{"formula": "orthorhombic NiSO₄", "sg": "Cmcm, #63", "case": "at 600 K", "xc": "r²SCAN+U", "a-axis phonon thermal conductivity κ_ph [W/(m·K)]": 6.3, "κ_L along b [W/(m·K)]": 4.6, "κ_L along c [W/(m·K)]": 4.7}